DFT results

Task: estimate the MACE-MPA-0 (machine-learned potential) result for a (10-11) slab of Hf₄C₃ (R-3m) (11.3 Å thick).
Answer: surface energy 2.93 J m-2

Q: What does HSEsol give for FeCr₂Se₄ (C2/m)?
A: The magnetization M is 1.43 Bohr magnetons per atom.

Q: What does DFT-r2SCAN give for the point defect Bi_Zn (site 1 of 3) in ordered Hg₀.₅Zn₀.₅Te (P1) (1-in-6 replacement) (remark: doubtful)?
A: The substitution energy is 1.99 eV.

Task: estimate the r2SCAN+SOC result for the (11-20) surface of SrLaCu2Sb2 (P-3m1) (8.8 Å film) (remark: doubtful: it includes the strain energy of another functional's geometry).
Answer: surface energy 0.98 J m-2

Q: What does DFT-HSE06 give for the neutral point defect Snᵢ in CaSnN₂ (I-42d) (32-atom cell, chemical potentials of the pure elements) (remark: doubtful: it includes the strain energy of another functional's geometry)?
A: The formation energy E_f is 5.91 eV.

Task: estimate the DFT-PBEsol result for a (100) slab of U₂Ir₂In (P4/mbm) (3.8 Å thick).
Answer: mean nearest-neighbour (NN) spacing 2.637 Å, slab thickness between the outermost nuclei 2.215 Å and separation of the closest pair of atoms 2.627 Å

Q: What does DFT (LDA) give for the point defect Sc_Zr in ZrZn₃ (P6₃/mmc) (1-in-6 replacement)?
A: The mean density of states in a window of roughly ±0.4 eV centred on EF is 0.414 states/eV per atom.

Task: estimate the DFT-PBEsol result for Cs2K2Mg4SbAs3 (I4mm) (remark: doubtful).
Answer: ε(0) 12.7

Q: What does DFT-HSE06 give for Rb₂Ag₂CdHgSe₄ (C222)?
A: The isotropic shear modulus μ (Hill approximation) is 10.06 GPa, the aggregate Young's modulus Y (VRH) is 26.48 GPa, the ΔH_mix relative to RbAgHgSe₂ (I-4m2) and RbAgCdSe₂ (I-4m2) is 0.725 meV per atom, the ν_VRH is 0.315, the polycrystalline longitudinal elastic wave velocity vl is 2.502 km/s and the speed of sound (shear waves, polycrystal) is 1.299 km/s.

Q: What does MACE-MPA-0 (machine-learned potential) give for the point defect Si_Cr in MoSi2-type Cr₂Al (1-in-18 replacement)?
A: The substitution energy is 0.09 eV.

Q: What does rev-vdW-DF2+U give for a (100) slab of rutile CrO₂ (P4₂/mnm) (8.8 Å thick)?
A: The mean density of states in a window of roughly ±0.2 eV centred on EF is 0.294 states/eV per atom, the spin polarization near the Fermi level is 100 % and the largest local magnetic moment (spin contribution) is 2.540 μB.

Task: estimate the DFT-PBEsol result for the (11-20) surface of Ti2TaNbC3 (R3m) (6.2 Å film).
Answer: computed band-gap energy 0.00 eV

Task: estimate the DFT-r2SCAN result for Ta₄VMo (P4/mmm).
Answer: mean density of states in a window of roughly ±0.2 eV centred on EF 1.166 states/eV per atom

Q: What does r2SCAN+D4 give for In₃Al₂P₄Sb (R3m)?
A: The CBM effective mass is 0.12 m_e.

Q: What does DFT-PBEsol give for HfZr₂NbN₄ (P4/mmm)?
A: The second-order elastic constant C33 is 604.0 GPa, the second-order elastic constant C44 is 115.2 GPa, the ν_VRH is 0.260, the polycrystalline longitudinal elastic wave velocity vl is 7.335 km/s, the speed of sound (shear waves, polycrystal) is 4.177 km/s and the elastic Debye temperature θD is 614.5 K.

Task: estimate the DFT-HSE06 result for Se substituting for Br (4-fold site) in CsBr3 (Pnma) (1 in 24) (remark: doubtful: the cells may differ in a second way, such as a distortion that only some of them made, so their differences needn't come from the stated change).
Answer: average of the 2 shortest interatomic distances from the doping site 2.418 Å

Q: What does DFT (LDA) give for a (110) slab of Ta₃In (P4/mmm) (4.8 Å thick)?
A: The workfunction is 4.95 eV.

Task: estimate the MS-B86bl result for a film with its surfaces parallel to the (100) planes of CaAu₂GaAl (approximately 8 Å thick, with Mg on the outermost Al sites).
Answer: workfunction 3.49 eV

Q: What does DFT-PBEsol give for Sc₄CS₃ (I4/mmm)?
A: The wavenumber of the lowest-lying optical phonon at the Brillouin zone centre (negative if imaginary) is 119.9 cm-1.

Task: estimate the r2SCAN+rVV10 result for a (001) slab of monoclinic LaTaO₄ (P2₁/c) (11.5 Å thick).
Answer: ionization potential 5.92 eV

Q: What does DFT-HSE06 give for Sc₄AsTeSe₃ (Cm)?
A: The computed band-gap energy is 0.00 eV.

Q: What does DFT-PBEsol give for the neutral point defect V_Se (next to 3 Cr and 1 Zn) in Zn₂Cr₃GaSe₈ (R-3m) (28-atom cell, chemical potentials of the pure elements) (remark: not the ground state)?
A: The formation energy E_f is 2.87 eV.

Q: What does MVS give for a (0001) slab of BaAu₃Bi₃ (P6₃/m) (12.0 Å thick)?
A: The mean density of states in a window of roughly ±0.2 eV centred on EF is 0.256 states/eV per atom.

Q: What does SG4 give for Sr3In4Ga2 (C2/m) (remark: doubtful: it includes the strain energy of another functional's geometry)?
A: The formation energy per atom is -0.43 eV atom⁻¹.

Q: What does MACE-MPA-0 (machine-learned potential) give for Ca2LaZn2Ga2 (R-3m)?
A: The second-order elastic constant C44 is 22.56 GPa, the ν_VRH is 0.170, the polycrystalline longitudinal elastic wave velocity vl is 3.087 km/s, the speed of sound (shear waves, polycrystal) is 1.946 km/s and the elastic Debye temperature θD is 215.0 K.

Task: estimate the DFT-HSE06 result for the neutral point defect In_Ir in Mg₃Ir₂RhIn₃ (P-62m) (27-atom simulation cell).
Answer: mean density of states in a window of roughly ±0.4 eV centred on EF 0.360 states/eV per atom

Q: What does WC give for Ca3LaAu4 (Im-3m)?
A: The mean density of states in a window of roughly ±0.4 eV centred on EF is 0.672 states/eV per atom.

Q: What does mTASK give for a 2D sheet of RhSbS₃ (P2₁/m) (thickness 1 layer)?
A: The conduction band minimum below the vacuum level is 4.30 eV.

Q: What does r2SCAN+D3(BJ)+SOC give for a (11-20) slab of HfZrPd₄In₂ (P-6m2) (11.2 Å thick) (remark: doubtful: it includes the strain energy of another functional's geometry)?
A: The surface energy is 1.87 J m-2.

Measurements on bulk AuCu3 (Pm-3m) find a band gap of 0 eV (a metal, no gap).
Task: estimate the DFT-PBEsol result for a (311) slab of L12 AuCu₃ (4.5 Å thick).
Answer: computed band-gap energy 0.00 eV

Q: What does vdW-DF3-opt2 give for a (100) slab of CaGeO₃ perovskite (Pnma) (10.6 Å thick) (remark: doubtful: it includes the strain energy of another functional's geometry)?
A: The surface energy is 1.35 J m-2.

Q: What does vdW-DF-cx give for a (010) slab of InBi (Pmmn) (16.9 Å thick)?
A: The mean density of states in a window of roughly ±0.2 eV centred on EF is 0.473 states/eV per atom.